Simulation summary

PBEsol on HSE06 geometries gives Pt on Ga's site in wurtzite GaN (P63mc) (charge 0, spin 3/2, about C3v symmetry, nucleus: Ga with 4 N at 1.94 to 1.95 Å, 6.38 Å from the atom with the most spin, mean of 6 alike) (remark: the isotropic part lacks core polarization) an isotropic hyperfine parameter a(⁶⁹Ga) of 2.30 MHz and an axial hyperfine coupling constant b of ⁶⁹Ga (with A∥ = a + 2b) of 0.28 MHz.
PBEsol on HSE06 geometries predicts that interstitial N in beta-Ga2O3 (C2/m) (charge 0, spin 1/2, about C1 symmetry, nucleus: Ga with 6 O at 1.90 to 2.07 Å, 2.72 Å from the atom with the most spin) (remark: the isotropic part lacks core polarization) has an isotropic hyperfine parameter a(⁶⁹Ga) of 159 MHz and an axial hyperfine coupling constant b of ⁶⁹Ga (with A∥ = a + 2b) of 7.81 MHz.